1. rhombohedral Mg4Rh2PdAg (R-3m, #166): r²SCAN mean Bader charge (Mg) 1.58 e, mean Bader charge (Rh) -1.77 e, mean Bader charge (Pd) -1.59 e, mean Bader charge (Ag) -1.18 e
2. cubic ScNi4Cd (F-43m, #216): r²SCAN mean Bader charge (Sc) 1.58 e, mean Bader charge (Ni) -0.42 e, mean Bader charge (Cd) 0.09 e
3. tetragonal NiPdPtCu (P4mm, #99): r²SCAN mean Bader charge (Ni) 0.41 e, mean Bader charge (Pd) -0.27 e, mean Bader charge (Pt) -0.43 e, mean Bader charge (Cu) 0.30 e
4. YIn2GaBr6 (R3): r2SCAN+rVV10 mean Bader charge (Y) 2.07 e, mean Bader charge (In) 0.76 e, mean Bader charge (Ga) 0.70 e, mean Bader charge (Br) -0.72 e
5. wolframite-type indium vanadate (P2/c, #13): r²SCAN mean Bader charge (In) 2.04 e, mean Bader charge (V) 2.38 e, mean Bader charge (O) -1.11 e
6. AgInSe2 (R-3m): r²SCAN mean Bader charge (Ag) 0.44 e, mean Bader charge (In) 1.21 e, mean Bader charge (Se) -0.83 e
7. orthorhombic BaCaTaN3 (Cmcm, #63): r²SCAN mean Bader charge (Ba) 1.41 e, mean Bader charge (Ca) 1.44 e, mean Bader charge (Ta) 2.45 e, mean Bader charge (N) -1.77 e
8. tetragonal Pd2TiAl (P4/mmm, #123): r²SCAN mean Bader charge (Pd) -1.58 e, mean Bader charge (Ti) 1.29 e, mean Bader charge (Al) 1.87 e
9. tetragonal Ba2CaPd4Ge3 (P-4m2, #115): r²SCAN mean Bader charge (Ba) 1.24 e, mean Bader charge (Ca) 1.30 e, mean Bader charge (Pd) -0.74 e, mean Bader charge (Ge) -0.28 e
10. Sc6Sb2AsSe3 (C2/m): r²SCAN mean Bader charge (Sc) 1.61 e, mean Bader charge (Sb) -1.63 e, mean Bader charge (As) -1.89 e, mean Bader charge (Se) -1.50 e
11. LaYRh4Ge4 (P4/mmm): r²SCAN mean Bader charge (La) 1.56 e, mean Bader charge (Y) 1.78 e, mean Bader charge (Rh) -0.67 e, mean Bader charge (Ge) -0.16 e
12. orthorhombic RhSbSe3 (Pnma, #62): r²SCAN mean Bader charge (Rh) 0.35 e, mean Bader charge (Sb) 0.94 e, mean Bader charge (Se) -0.43 e
13. tetragonal SrMg3TiN4 (I4_1/a, #88): r²SCAN mean Bader charge (Sr) 1.49 e, mean Bader charge (Mg) 1.68 e, mean Bader charge (Ti) 1.94 e, mean Bader charge (N) -2.12 e
14. orthorhombic Ga4Se3 (Pnnm, #58): r²SCAN mean Bader charge (Ga) 0.62 e, mean Bader charge (Se) -0.83 e
15. MgMnPtO6 (P-31c): r²SCAN mean Bader charge (Mg) 1.75 e, mean Bader charge (Mn) 2.04 e, mean Bader charge (Pt) 1.82 e, mean Bader charge (O) -0.94 e
16. tetragonal BaTiNiP2 (I-4m2, #119): r²SCAN mean Bader charge (Ba) 1.35 e, mean Bader charge (Ti) 1.50 e, mean Bader charge (Ni) -0.07 e, mean Bader charge (P) -1.39 e
17. monoclinic Ba8Ir2Au (C2/m, #12): r²SCAN mean Bader charge (Ba) 0.73 e, mean Bader charge (Ir) -2.05 e, mean Bader charge (Au) -1.70 e
18. orthorhombic Na2HgIn3 (Pmm2, #25): r²SCAN mean Bader charge (Na) 0.81 e, mean Bader charge (Hg) -0.69 e, mean Bader charge (In) -0.31 e
19. rhombohedral Sc4Pd2AgZn (R-3m, #166): r²SCAN mean Bader charge (Sc) 1.56 e, mean Bader charge (Pd) -1.87 e, mean Bader charge (Ag) -1.34 e, mean Bader charge (Zn) -1.14 e
20. hexagonal copper(II) sulfide (P6_3mc, #186): r²SCAN mean Bader charge (Cu) 0.66 e, mean Bader charge (S) -0.66 e
21. cubic NpCd11 (Pm-3m, #221): r²SCAN mean Bader charge (Np) 1.38 e, mean Bader charge (Cd) -0.13 e
22. TbTiSi (P4/nmm): r²SCAN mean Bader charge (Tb) 1.35 e, mean Bader charge (Ti) 0.88 e, mean Bader charge (Si) -2.23 e
23. Co2TaTe6 (C2/m): r2SCAN+rVV10 mean Bader charge (Co) 0.13 e, mean Bader charge (Ta) 1.36 e, mean Bader charge (Te) -0.27 e
24. Fe2CoRh6 (Fmmm): r²SCAN mean Bader charge (Fe) 0.66 e, mean Bader charge (Co) 0.30 e, mean Bader charge (Rh) -0.27 e
25. triclinic Cu8Au2Ga (P-1, #2): r²SCAN mean Bader charge (Cu) 0.11 e, mean Bader charge (Au) -0.63 e, mean Bader charge (Ga) 0.35 e
26. hexagonal YPdPb (P-62m, #189): r²SCAN mean Bader charge (Y) 1.69 e, mean Bader charge (Pd) -1.21 e, mean Bader charge (Pb) -0.48 e
27. cubic EuCrF6 (Fm-3m, #225): r2SCAN+U mean Bader charge (Eu) 2.34 e, mean Bader charge (Cr) 2.12 e, mean Bader charge (F) -0.74 e
28. tetragonal LaFeSn (P4/nmm, #129): r²SCAN mean Bader charge (La) 1.32 e, mean Bader charge (Fe) -0.14 e, mean Bader charge (Sn) -1.18 e
29. tetragonal ScTi2AlC (P4/mmm, #123): r²SCAN mean Bader charge (Sc) 1.49 e, mean Bader charge (Ti) 1.24 e, mean Bader charge (Al) -1.61 e, mean Bader charge (C) -2.36 e
30. monoclinic K2Ce2SnSe6 (C2/m, #12): r2SCAN+rVV10 mean Bader charge (K) 0.81 e, mean Bader charge (Ce) 1.84 e, mean Bader charge (Sn) 0.99 e, mean Bader charge (Se) -1.05 e
31. orthorhombic Nb12PdAl3 (Pmmm, #47): r²SCAN mean Bader charge (Nb) 0.19 e, mean Bader charge (Pd) -1.56 e, mean Bader charge (Al) -0.24 e
32. tetragonal ErCo2Ge2 (I4/mmm, #139): r²SCAN mean Bader charge (Er) 1.67 e, mean Bader charge (Co) -0.30 e, mean Bader charge (Ge) -0.54 e